Simulation summary

KSrCl3 (R3c) / DD-RSH-CAM with spin-orbit coupling / computed minimum direct energy gap less the fundamental gap with the dielectric-dependent range-separated hybrid DD-RSH-CAM: 0.00 eV
orthorhombic In2IBr (Amm2) / DD-RSH-CAM with spin-orbit coupling / computed minimum direct energy gap less the fundamental gap with the dielectric-dependent range-separated hybrid DD-RSH-CAM: 0.23 eV
rhombohedral BaSrPI (R-3m) / DD-RSH-CAM with spin-orbit coupling / computed minimum direct energy gap less the fundamental gap with the dielectric-dependent range-separated hybrid DD-RSH-CAM: 0.00 eV
monoclinic RaCaI4 (P2/c) / DD-RSH-CAM with spin-orbit coupling / computed minimum direct energy gap less the fundamental gap with the dielectric-dependent range-separated hybrid DD-RSH-CAM: 0.00 eV
orthorhombic Sr2NH2(NH2) (Imm2) / DD-RSH-CAM with spin-orbit coupling / computed minimum direct energy gap less the fundamental gap with the dielectric-dependent range-separated hybrid DD-RSH-CAM: 0.18 eV
Cs3Al2F9 (R3m) / DD-RSH-CAM with spin-orbit coupling / computed minimum direct energy gap less the fundamental gap with the dielectric-dependent range-separated hybrid DD-RSH-CAM: 0.18 eV
monoclinic NaSbS2 (C2/c) / DD-RSH-CAM with spin-orbit coupling / computed minimum direct energy gap less the fundamental gap with the dielectric-dependent range-separated hybrid DD-RSH-CAM: 0.00 eV
trigonal Na2PoI6 (P-31m) / DD-RSH-CAM with spin-orbit coupling / computed minimum direct energy gap less the fundamental gap with the dielectric-dependent range-separated hybrid DD-RSH-CAM: 0.20 eV